First-principles data

[r2SCAN+U] YCu2O4 (space group C2/c, No. 15): density ρ = 6.11 g/cm³, decomposition energy ΔEd (compound minus competing phases) = -43 meV/atom
[r²SCAN] Sc31TiAg32 (space group Im-3m, No. 229): volume per atom = 19.9 A^3/atom
[r2SCAN+rVV10] tetragonal lanthanum vanadate(100) surface: semilocal EA = 4.17 eV, ionization energy (IE) calculated with a semilocal XC functional = 7.59 eV
[r2SCAN+rVV10] half-Heusler YbPtSb (remark: the magnetic order is undecided): maximum on-site magnetic moment = 0.53 μB, μ0M = 0.00 T
[r2SCAN+U] MnFe7(PO4)8 (space group Pm): modulus of elasticity in shear = 52 GPa, elastic modulus = 121 GPa
[r²SCAN] Dion–Jacobson perovskite RbSr2Nb3O10: incompressibility = 100 GPa
[r2SCANh] Zn3WN4 (space group Pmn21), neutral N vacancy, N-rich: ΔEf = 3.40 eV
[r²SCAN] gallium niobate(40-1) surface (space group C2/m, No. 12): E_surf = 0.77 J/m2
[r2SCAN+rVV10] SF4 (space group P212121): magnetic moment per atom = 0.00 μ_B/atom
[r²SCAN] TaW(111) surface (space group Fd-3m, No. 227): electron work function = 3.77 eV
[r²SCAN] MgNi2O4(001) surface (space group I4_1/amd, No. 141): Ead (intact H2, r2SCAN) = -0.07 eV
[r²SCAN] Rh4GaSi3 (space group R3, No. 146): density ρ = 8.89 g/cm³, decomposition energy ΔEd (compound minus competing phases) = 43 meV/atom, atomisation energy per atom = 5.60 eV atom⁻¹, electronic DOS g(EF) = 0.58 per eV per atom